Computed values

BiNi2TiO6 (R3) by r²SCAN+U+rVV10 => formation energy -1.8 eV atom⁻¹
Al₃CuNi₃Si₅ (R3m, rhombohedral) by r2SCAN meta-GGA => cell volume per atom 14 Å^3/atom